Computed values

Formula; Space group; Case; Method; Remark; Result
RP-phase Sr3Ti2O7 with 1 Hf_Ti per 2 f.u.; -; stress-free, space group C2, the ideal Ruddlesden-Popper cell's axes a ≤ b; DFT (PBEsol); "the same calculation in PBEsol on the r2SCAN+rVV10 structure missed its lab check; its symmetry isn't settled"; "high-frequency dielectric constant along a 5.15; ε_∞ along b 5.15; c-axis electronic dielectric constant 4.99"
monoclinic gallium oxide; -; N_O, 4i Wyckoff site, 3 Ga neighbours, mean distance 1.87 Å; r2SCAN meta-GGA; -; "QTAIM charge of the N atom with the defect in the +1 charge state -0.91 e; QTAIM charge of the N atom with the defect in the 0 charge state -1.18 e; QTAIM charge of the N atom with the defect in the -1 charge state -1.66 e"
5-atom Ti cluster on the bare, p(2×2)-reconstructed Si(100) surface with buckled dimers; -; most stable configuration found, no reaction with the surface; r2SCAN+rVV10; "this method missed its lab check; an atom lies within the surface; a larger cell may hold a lower, longer shape; rests on an intact structure that is metastable against reacting with the surface; the flat form isn't level"; "binding energy per atom relative to isolated adatoms (positive = bound) -0.15 eV; formation energy per metal atom (reference: bulk metal) -0.06 eV; mean adsorption energy per atom relative to free atoms (positive = exothermic) 4.94 eV; binding energy relative to separate adsorbed clusters of 3 and 2 atoms (positive if bound) 0.97 eV"
Ge(100)-(2×1), with one H on each dimer atom; -; "Si atom (in C3H9Si; bonded to 3 C, and to Ge of the surface) of the adsorbed product of the step Ge-H* + SiMe3(NMe2) → Ge-SiMe3* + HNMe2, coverage 0.78 per nm²"; r2SCAN on r2SCAN+rVV10 geometries; the product may have lower forms; "ground-state Bader charge of Si 2.37 e; QTAIM charge of Si in the presence of the core hole, including the hole's charge 1.24 e; Bader electron gain ΔN of the adsorbate in response to core ionization (overestimates the transferred charge) 0.79"
CuAu-I ordered In0.5Ga0.5As; P-4m2; Cu_Ga, ordered alloy, lowest-energy configuration for each charge state; HSE06 hybrid DFT; not checked against measurements; "relaxation volume in charge state -1 with the Fermi level at the valence band maximum -5.3 Å3; relaxation volume for q = -1, E_F at the CBM -22.0 Å3; ∂E^f/∂ε_biax, (001) plane, tensile ε > 0, q = -1, E_F = VBM -4 meV/%; dE_f/dε under uniaxial stress ∥ [100] (tetragonal setting, tensile ε > 0, charge state -1, E_F = E_VBM) -2 meV/%"
Pt substituting for one Si atom at a depth of 2.5 Å in Si-terminated tetragonal WSi2(112); -; -; rev-vdW-DF2; metastable, as a structure with a displaced host atom lies over 1 eV lower; "height of Pt relative to the top atomic plane of the clean surface -2.29 Å; Pt displacement from the ideal lattice site 0.28 Å; distance between Pt and the closest Si atom 2.45 Å; distance between Pt and the closest W atom 2.63 Å; atoms-in-molecules (AIM) charge of platinum -1.17 e; largest atomic displacement in the host lattice 0.57 Å"
the gas-phase reaction TaF5(thf) → TaF5 + THF; -; thf: tetrahydrofuran; a collision-limit estimate on CCSD(T)//PBE0-D3(BJ); not checked against measurements; "upper-limit estimate of log10(k_∞ / s⁻¹) at T = 200 °C 4.1; upper-limit estimate of log10(k_∞ / s⁻¹) at T = 300 °C 6.6; upper-limit estimate of log10(k_∞ / s⁻¹) at T = 400 °C 8.3"
tricarbonyl(1,3-cyclohexadiene)ruthenium adsorbed on amorphous SiO2 with 2.1 OSiMe3 and 2.1 OH per nm²; -; associative (non-dissociative) adsorption at 0.69 nm⁻²; rev-vdW-DF2//r2SCAN+rVV10; "not checked against measurements; one small patch, and a learned potential made the glass; the surface is metastable, as it has a lower form"; E_slab+ads − E_slab − E_ads,free -0.70 eV